DFT results

PBEsol + Boltzmann transport run on half-Heusler MgAuSn (space group F-43m) (remark: the same calculation in r2SCAN missed its lab check) finished: phonon-limited electrical resistivity at 295 K = 7.22 μΩ cm, phonon-limited electrical resistivity at 373 K = 9.25 μΩ cm, phonon-limited electrical resistivity at 673 K = 17.0 μΩ cm
HSE06 on r2SCAN geometries run on In-Ga-Zn oxide (amorphous, 10:1:1 metal atomic ratio), O atom (bonded to 4 In; 3.12 Å from the defect) at an O vacancy (charge +2; the missing O was bonded to 3 In and 1 Zn; nearest metals In at 2.5 Å, In at 2.5 Å, In at 2.6 Å, Zn at 2.7 Å and In at 3.3 Å) (remark: such values missed their lab check; a learned potential made the glass) finished: ¹⁷O QCC (C_Q) = -2.21 MHz
ωB97M-V/SMD//B3LYP-D4 with no outer waters run on formation of trigonal-bipyramidal [SnCl₅]⁻(aq) from octahedral [SnCl₅(H₂O)]⁻(aq) (both singlets), mass-balanced with liquid-phase water (remark: not checked against measurements) finished: standard free energy change ΔG° at 25 °C = 19.0 kJ/mol
transition-state theory on optB88-vdW//r2SCAN+rVV10 run on methylated amorphous SiO₂ as a model for SiOCH, with 2.8 Si–CH₃ nm⁻² and 1.4 OH nm⁻², reaction O-H* + Ru(PhEt)(Et-chd) → O-Ru(PhEt)(Et-chd·H)* (Ru(PhEt)(Et-chd) = (1-ethyl-1,4-cyclohexadiene)(ethylbenzene)ruthenium), 1.45 nm² periodic slab, gas held at 10 Pa (remark: r2SCAN+rVV10 missed its lab check on sticking probabilities; a lower path may exist; one patch of a glass that a learned potential made; the product can fall back, so it assumes a further step that takes 1 s; the slab may have a lower form; with estimated vibrations) finished: log10 of the net turnover frequency in s⁻¹ at 150 °C, neglecting competing reactions = -7.0, log10 of the net turnover frequency in s⁻¹ at 250 °C, neglecting competing reactions = -8.7, log10 of the net turnover frequency in s⁻¹ at 350 °C, neglecting competing reactions = -9.9, log10 of the net turnover frequency in s⁻¹ at 450 °C, neglecting competing reactions = -10.8